Simulation summary

compound & symmetry & system & measured & method & remark & calculated Eg [eV] \\
\hline
Hg₆TeS₅ & No. 157 & - & - & DFT-LDA & - & 0.00 \\
CrO & No. 131 & ε_biax = -2.4% in the (001) plane & - & SCAN0 & - & 4.40 \\
LaOs₂Ge₂ & No. 139 & using the PuOs₂Ge₂ cell parameters & - & r2SCAN meta-GGA & - & 0.00 \\
Pb₇Se₃Te₄ & No. 166 & ordering with R3̄m symmetry, 29% of pairs unlike & - & MS2 & - & 0.65 \\
orthorhombic SiS₂ & - & - & - & rev-vdW-DF2 & doubtful: it relaxed to a cell whose proportions differ from the given one's by over 8% & 2.55 \\
ZrS₂ & No. 186 & - & ZrS2 (1T, P-3m1): band gap = 1.68 eV & HSE06 hybrid DFT & - & 1.78 \\
C₂₂H₁₂N₂O₂S & No. 2 & at 1 gigapascals & - & HSE06+D3(BJ) & - & 1.41 \\
SrTiN₂O₈ & No. 15 & ε_biax = -3.6% in the (100) plane & - & CAM-B3LYP & - & 7.05 \\
ScF3 & Pm-3m & -3% uniaxial strain along [110], other dimensions held & - & GW (G₀W₀@LDA) & - & 11.31 \\
TiCo5 & F-43m & - & - & optB86b-vdW & doubtful & 0.00 \\
SrRh₂SiGe & No. 42 & ordered variant in I4mm & - & HSE06 hybrid DFT & - & 0.00 \\
CaRuFeP2 & I-4m2 & on the lattice of SrRuFeP2 & - & WC & - & 0.00 \\
NiPdAuZn₃ & No. 139 & - & - & HSE06 hybrid DFT & - & 0.00 \\
FeCoPd₆ & No. 123 & under biaxial strain of -2.25% in the (001) plane, other dimensions fixed & - & MS-B86bl & - & 0.00 \\
SeOCl₂ & No. 11 & at 1.5 gigapascals & - & HSEsol & - & 3.63 \\
Bi6S2Te7 & C2/m & - & - & r2SCAN+D3(BJ) & - & 0.62 \\